Crystal  Space group  Case  Theory  Result  experiment
Be3CdZn2S6  P3m1  -  DFT-r2SCAN  density 3.595 g/cm³; mean distance to the nearest neighbour 2.195 Å; lattice constant a 3.657 Å; lattice constant c 18.44 Å; mean distance from the S site to its 4 nearest neighbours 2.269 Å  -
Cu2ZnI4  P-42m  -  DFT-HSE06  density 5.161 g/cm³; mean distance to the nearest neighbour 2.645 Å; lattice constant a 6.138 Å; lattice constant c 5.979 Å; mean distance from the I site to its 3 nearest neighbours 2.645 Å  -
orthorhombic La2ScSi2  Immm  -  DFT-r2SCAN  density 4.883 g/cm³; mean distance to the nearest neighbour 2.838 Å; lattice constant a 4.329 Å; lattice constant b 6.062 Å; lattice constant c 9.819 Å; mean distance from the Si site to its 3 nearest neighbours 2.701 Å  -
trigonal HgZn5Se6  P3m1  -  DFT-r2SCAN  density 5.827 g/cm³; mean distance to the nearest neighbour 2.467 Å; lattice constant a 4.053 Å; lattice constant c 20.06 Å; mean distance from the Se site to its 4 nearest neighbours 2.493 Å  -
triclinic KAgCaSeS  P-1  -  DFT-r2SCAN  density 3.266 g/cm³; mean distance to the nearest neighbour 2.641 Å; lattice constant a 5.513 Å; lattice constant b 7.417 Å; lattice constant c 7.601 Å; mean distance from the Ca site to its 4 nearest neighbours 2.823 Å  -
cubic Mg6SnPbNF  F-43m  -  DFT-r2SCAN  density 4.779 g/cm³; mean distance to the nearest neighbour 2.345 Å; lattice constant a 8.885 Å; mean distance from the Mg site to its 2 nearest neighbours 2.221 Å  -
orthorhombic Co2PdNi3As3  Amm2  -  DFT-r2SCAN  density 9.247 g/cm³; mean distance to the nearest neighbour 2.311 Å; lattice constant a 3.450 Å; lattice constant b 10.75 Å; lattice constant c 6.053 Å; mean distance from Co to its 11 nearest neighbours 2.631 Å  -
tetragonal Sc2RhZn  P4/mmm  -  DFT-r2SCAN  density 6.115 g/cm³; mean distance to the nearest neighbour 2.814 Å; lattice constant a 3.220 Å; lattice constant c 6.764 Å; mean distance from the Zn site to its 14 nearest neighbours 3.050 Å  -
SrCuSb  P-6m2  -  DFT-r2SCAN  density 5.730 g/cm³; mean distance to the nearest neighbour 2.868 Å; lattice constant a 4.463 Å; lattice constant c 4.584 Å; mean distance from the Cu site to its 3 nearest neighbours 2.577 Å  -
CaZnAgSi2  I-4m2  -  DFT-r2SCAN  density 4.866 g/cm³; mean distance to the nearest neighbour 2.583 Å; lattice constant a 4.186 Å; lattice constant c 10.50 Å; mean distance from the Zn site to its 4 nearest neighbours 2.557 Å  -
tetragonal Sc4PtAg3  P4/mmm  -  DFT-r2SCAN  density 7.496 g/cm³; mean distance to the nearest neighbour 2.908 Å; lattice constant a 3.378 Å; lattice constant c 13.56 Å; mean distance from the Pt site to its 8 nearest neighbours 2.851 Å  -
tetragonal CaTl2GeSe4  I-42m  -  DFT-HSE06  density 5.995 g/cm³; mean distance to the nearest neighbour 2.676 Å; lattice constant a 8.062 Å; lattice constant c 7.137 Å; mean distance from the Ge site to its 4 nearest neighbours 2.379 Å  -
ceria (CeO2)  Fm-3m  -1.5% biaxial strain in the (110) plane  DFT-r2SCAN  density 7.218 g/cm³; mean distance to the nearest neighbour 2.322 Å; shortest distance from O to its first shell of neighbours 2.322 Å; longest distance from O to its first shell of neighbours 2.365 Å; strain normal to the (110) plane 1.549 %  unstrained CeO2 (Fm-3m): density = 7.3 g/cm³ (approximate)
tetragonal Pt2AuIn  P4/mmm  -  DFT-PBEsol  density 17.71 g/cm³; mean distance to the nearest neighbour 2.835 Å; lattice constant a 4.099 Å; lattice constant c 3.917 Å; mean distance from the Pt site to its 12 nearest neighbours 2.856 Å  -
orthorhombic BaCu4As2  Cmmm  -  DFT-r2SCAN  density 6.958 g/cm³; mean distance to the nearest neighbour 2.546 Å; lattice constant a 4.086 Å; lattice constant b 15.34 Å; lattice constant c 4.124 Å; mean distance from the As site to its 4 nearest neighbours 2.401 Å  -
tetragonal HfOTe  P4/nmm  -  DFT-r2SCAN  density 8.822 g/cm³; mean distance to the nearest neighbour 2.458 Å; lattice constant a 3.618 Å; lattice constant c 9.263 Å; mean distance from the Te site to its 13 nearest neighbours 3.398 Å  -